{"compound": "single substitutional S impurity in the surface plane of Rh(110)", "method": "rev-vdW-DF2", "remark": "this method missed its lab check on pure metals", "substitution energy of S for Rh (S referenced to gas-phase H₂S minus H₂, Rh to solid Rh) [eV]": -1.68, "E_seg (vs. equivalent site 5.2 Å deep, negative when this site is preferred) [eV]": -2.49}
{"compound": "CoSi(100) slab with one Mo atom substituted at the Si site 4.4 Å below its Co/Si-terminated surface", "method": "r²SCAN+rVV10 on rescaled rev-vdW-DF2 geometries", "remark": "the same calculation in rev-vdW-DF2 missed its lab check on pure metals; the slab may have a lower magnetic state; the clean slab may be magnetic", "formation energy of substitutional Mo on the Si site (referenced to the elemental solids) [eV]": 2.31}
{"compound": "N in place of one Si atom in the top plane of the Si-terminated C49-TiSi2(021) surface", "system": "axes a < c < b, N relaxes off the site", "method": "BEEF-vdW on rescaled rev-vdW-DF2 geometries", "remark": "the same calculation in rev-vdW-DF2 missed its lab check on pure metals; the real surface would probably be partly covered by its own adatoms", "reaction energy of N-for-Si substitution by NH₃ gas, with 3/2 H₂(g) and solid Si as by-products [eV]": 0.26, "E_seg (vs. equivalent site 5.4 Å deep, negative when this site is preferred) [eV]": -2.28}
{"compound": "As in place of one Ni atom 3.3 Å below the Ni/Si-terminated NiSi(010) surface", "system": "axes b < a < c", "method": "BEEF-vdW on rescaled rev-vdW-DF2 geometries", "remark": "the same calculation in rev-vdW-DF2 missed its lab check on pure metals", "energy to replace one nickel atom with arsenic, referred to gaseous AsH₃ less 3/2 H₂ and to ferromagnetic solid nickel [eV]": 2.63, "E_seg (vs. equivalent site 5.0 Å deep, negative when this site is preferred) [eV]": -0.12}
{"compound": "one Mg atom filling a monovacancy 4.2 Å beneath the Ru(0001) surface", "method": "r²SCAN+rVV10 on rescaled rev-vdW-DF2 geometries", "remark": "the same calculation in rev-vdW-DF2 missed its lab check on pure metals", "formation energy of substitutional Mg on the Ru site (referenced to the elemental solids) [eV]": 0.69}
{"compound": "P in place of one Ti atom 1.3 Å below the Al-terminated γ-TiAl(110) surface", "system": "indices of the four-atom cell", "method": "RPBE on rescaled rev-vdW-DF2 geometries", "remark": "the same calculation in rev-vdW-DF2 missed its lab check on pure metals", "reaction energy of P-for-Ti substitution by PH₃ gas, with 3/2 H₂(g) and solid Ti as by-products [eV]": -0.18, "E_seg (vs. equivalent site 4.2 Å deep, negative when this site is preferred) [eV]": -0.18}
{"compound": "Si/Ti-terminated (0001) face of Ti₅Si₃ with one phosphorus atom substituted at a top-layer silicon site", "method": "rev-vdW-DF2", "remark": "this method missed its lab check on pure metals", "reaction energy of P-for-Si substitution by PH₃ gas, with 3/2 H₂(g) and solid Si as by-products [eV]": -1.83, "E_seg (vs. equivalent site 5.1 Å deep, negative when this site is preferred) [eV]": -0.47}
{"compound": "single substitutional Zn impurity in the surface plane of Mo(111)", "method": "rev-vdW-DF2", "remark": "this method missed its lab check on pure metals", "formation energy of substitutional Zn on the Mo site (referenced to the elemental solids) [eV]": -0.85, "E_seg (vs. equivalent site 5.2 Å deep, negative when this site is preferred) [eV]": -1.78}
{"compound": "RhAl(110) slab with one Cl atom substituted at the Rh site 4.3 Å below its Al/Rh-terminated surface", "method": "RPBE on rescaled rev-vdW-DF2 geometries", "remark": "the same calculation in rev-vdW-DF2 missed its lab check on pure metals", "ΔE for host + HCl(g) → host with Cl replacing one Rh + ½ H₂(g) + Rh(s) [eV]": 5.85}
{"compound": "Cu in place of one Si atom in the top plane of the Mo/Si-terminated tetragonal MoSi2(110) surface", "method": "r²SCAN+rVV10 on rescaled rev-vdW-DF2 geometries", "remark": "the same calculation in rev-vdW-DF2 missed its lab check on pure metals", "formation energy of substitutional Cu on the Si site (referenced to the elemental solids) [eV]": 0.58}
{"compound": "Ru in place of one Ir atom 1.8 Å below the Ir(100) surface", "method": "rev-vdW-DF2", "remark": "this method missed its lab check on pure metals; the real surface reconstructs, unlike this one", "formation energy of substitutional Ru on the Ir site (referenced to the elemental solids) [eV]": -0.22, "E_seg (vs. equivalent site 3.8 Å deep, negative when this site is preferred) [eV]": -0.11}
{"compound": "IrAl(110) slab with one H atom substituted at the Ir site 0.3 Å below its Al/Ir-terminated surface", "system": "H sits at the side of the vacancy, whose formation is included", "method": "r²SCAN+rVV10 on rescaled rev-vdW-DF2 geometries", "remark": "the same calculation in rev-vdW-DF2 missed its lab check on pure metals", "substitution energy (H taken from gaseous ½ H2, Ir returned to solid Ir) [eV]": 0.88, "E_seg (vs. equivalent site 4.4 Å deep, negative when this site is preferred) [eV]": -1.17}
{"compound": "B substituting for one Al atom at a depth of 2.3 Å in Al-terminated θ-CuAl₂(001)", "system": "B moves off-site on relaxation", "method": "RPBE on rescaled rev-vdW-DF2 geometries", "remark": "the same calculation in rev-vdW-DF2 missed its lab check on pure metals; metastable, as a structure with a displaced host atom lies lower", "reaction energy of B-for-Al substitution by BH₃ gas, with 3/2 H₂(g) and solid Al as by-products [eV]": 1.16}
{"compound": "Al/Sc-terminated (111) face of Al₃Sc with one iridium atom substituted at a top-layer aluminum site", "method": "rev-vdW-DF2", "remark": "this method missed its lab check on pure metals", "formation energy of substitutional Ir on the Al site (referenced to the elemental solids) [eV]": -0.41, "E_seg (vs. equivalent site 4.9 Å deep, negative when this site is preferred) [eV]": 0.50}
{"compound": "substitutional Ti at a top-layer Si site of the Si-terminated tetragonal WSi₂(112) surface", "method": "RPBE on rescaled rev-vdW-DF2 geometries", "remark": "the same calculation in rev-vdW-DF2 missed its lab check on pure metals", "formation energy of substitutional Ti on the Si site (referenced to the elemental solids) [eV]": -0.10, "E_seg (vs. equivalent site 4.4 Å deep, negative when this site is preferred) [eV]": -0.71}
{"compound": "I in place of one Ni atom 4.0 Å below the ferromagnetic Ni(111) surface", "method": "rev-vdW-DF2", "remark": "this method missed its lab check on pure metals", "formation energy of substitutional I on the Ni site, with μ_I from gas-phase HI − ½ H₂ and μ_Ni from ferromagnetic bulk Ni [eV]": 2.17}
{"compound": "C-substituted NiSi₂(111) (Si-terminated, one Si → C, site depth 3.0 Å)", "system": "C moves off-site on relaxation", "method": "RPBE on rescaled rev-vdW-DF2 geometries", "remark": "the same calculation in rev-vdW-DF2 missed its lab check on pure metals; a whole plane shifted sideways, so it may depend on the slab's size", "substitution energy of C for Si (C referenced to gas-phase CH₄ minus 2 H₂, Si to solid Si) [eV]": 5.06}
{"compound": "W-substituted PtSi(011) (Si-terminated, one Si → W, site depth 3.1 Å)", "system": "tungsten atom shifts off its nominal site on relaxing, crystal axes b < a < c", "method": "RPBE on rescaled rev-vdW-DF2 geometries", "remark": "the same calculation in rev-vdW-DF2 missed its lab check on pure metals; a host atom moved far off its site", "formation energy of substitutional W on the Si site (referenced to the elemental solids) [eV]": 2.81, "E_seg (vs. equivalent site 5.1 Å deep, negative when this site is preferred) [eV]": -0.65}
{"compound": "Pt-substituted Al₃Ti(110) (Al-terminated, one Al → Pt, site depth 5.4 Å)", "method": "rev-vdW-DF2", "remark": "this method missed its lab check on pure metals", "formation energy of substitutional Pt on the Al site (referenced to the elemental solids) [eV]": -0.81}
{"compound": "C in place of one Si atom 5.4 Å below the Sc-terminated ScSi(010) surface", "system": "axes c < a < b", "method": "r²SCAN+rVV10 on rescaled rev-vdW-DF2 geometries", "remark": "the same calculation in rev-vdW-DF2 missed its lab check on pure metals; run without spin, though it may be magnetic", "substitution energy of C for Si (C referenced to gas-phase CH₄ minus 2 H₂, Si to solid Si) [eV]": 3.49}
{"compound": "Ga in place of one Si atom 3.5 Å below the Ni-terminated δ-Ni2Si(100) surface", "system": "axes b < a < c", "method": "BEEF-vdW on rescaled rev-vdW-DF2 geometries", "remark": "the same calculation in rev-vdW-DF2 missed its lab check on pure metals; the clean slab may be magnetic", "reaction energy of Ga-for-Si substitution by GaH₃ gas, with 3/2 H₂(g) and solid Si as by-products [eV]": -0.77}
{"compound": "one Ga atom filling a monovacancy 2.3 Å beneath the Pd(111) surface", "method": "BEEF-vdW on rescaled rev-vdW-DF2 geometries", "remark": "the same calculation in rev-vdW-DF2 missed its lab check on pure metals", "reaction energy of Ga-for-Pd substitution by GaH₃ gas, with 3/2 H₂(g) and solid Pd as by-products [eV]": -3.50, "E_seg (vs. equivalent site 4.5 Å deep, negative when this site is preferred) [eV]": -0.08}
{"compound": "P substituting for one Al atom in the outermost atomic layer of Al-terminated RuAl(100)", "method": "rev-vdW-DF2", "remark": "this method missed its lab check on pure metals", "reaction energy of P-for-Al substitution by PH₃ gas, with 3/2 H₂(g) and solid Al as by-products [eV]": -0.34, "E_seg (vs. equivalent site 5.8 Å deep, negative when this site is preferred) [eV]": 0.09}
{"compound": "Ag_Rh substitutional defect 0.8 Å beneath the Si-terminated MnP-type RhSi(011) surface", "system": "b < a < c setting", "method": "RPBE on rescaled rev-vdW-DF2 geometries", "remark": "the same calculation in rev-vdW-DF2 missed its lab check on pure metals", "formation energy of substitutional Ag on the Rh site (referenced to the elemental solids) [eV]": 1.64, "E_seg (vs. equivalent site 3.3 Å deep, negative when this site is preferred) [eV]": -0.49}